HgZn3SeTe2S (space group Pm) | PBEsol | B_0: 55 GPa
CsRb2Ir3Te6 (space group Cm) | PBEsol | B_0: 49 GPa
SrAuZn2Ga (space group Imm2) | HSE06 | B_0: 58 GPa
VCu2 (space group Immm) | PET-OMat-S (machine-learned potential) | B_0: 160 GPa
HgZn3SeS3 (space group Pmm2) | PET-OMat-S (machine-learned potential) | B_0: 60 GPa
NbVN2 (space group P-6) | PET-MAD-S 1.6 (machine-learned potential) | B_0: 274 GPa
Ta3NbPd8 (space group C2/m) | PET-MAD-S 1.6 (machine-learned potential) | B_0: 194 GPa
Co7In (space group Fm-3m) | LDA | B_0: 227 GPa
Mg2NbAg3 (space group P4/mmm) | MACE-MPA-0 (machine-learned potential) | B_0: 77 GPa
WNi2Pt2 (space group C2/m) | PET-OMat-S (machine-learned potential) | B_0: 244 GPa
Pt2Cu3Ag3 (space group Fmmm) | PBEsol | B_0: 173 GPa
MgCd3S2Se2 (space group Fmm2) | PET-OMat-S (machine-learned potential) | B_0: 49 GPa
TiRuNiAl (space group F-43m) | PBEsol | B_0: 203 GPa
V2AuC (space group R3m) | PET-OMAD-S (machine-learned potential) | B_0: 198 GPa
MgHgZn2Te3Se (space group Cm) | SevenNet-0 (machine-learned potential) | B_0: 41 GPa
YAu3Ge (space group P4mm) | PBEsol | B_0: 121 GPa
BaLa2Cd (space group P4mm) | HSE06 | B_0: 20 GPa
AgPbSb (space group F-43m) | PET-OMAD-S (machine-learned potential) | B_0: 56 GPa
YMnPb (space group P63/mmc) | HSE06 | B_0: 59 GPa
AgCuCdSiS4 (space group I-4) | HSE06 | B_0: 67 GPa
LiAgGa2Te4 (space group I-4) | MACE-MPA-0 (machine-learned potential) | B_0: 30 GPa
Ta4Au (space group Fmmm) | PET-OMAD-S (machine-learned potential) | B_0: 187 GPa
InAl2GaP2Sb2 (space group Pm) | PET-OMAD-S (machine-learned potential) | B_0: 60 GPa
In6PAs3Sb2 (space group P3m1) | PBEsol | B_0: 51 GPa
BaCaZn (space group P4/nmm) | PET-OMAD-S (machine-learned potential) | B_0: 18 GPa
Ca3AgAl3Sn2 (space group P-62m) | PET-OMAD-S (machine-learned potential) | B_0: 53 GPa
CaZn5O6 (space group C222) | PBEsol | B_0: 131 GPa
changchengite (IrBiS) | PBEsol | B_0: 146 GPa
GdSnO (space group P4/nmm) | PBEsol | B_0: 74 GPa
Zn2InAl2 (space group I4/mmm) | PBEsol | B_0: 67 GPa
stannite-type Cu2MnGeSe4 | PET-OMat-S (machine-learned potential) | B_0: 58 GPa
Li2ZnSiS4 (space group Pmn21) | PET-OMat-S+D3(BJ) (machine-learned potential) | B_0: 51 GPa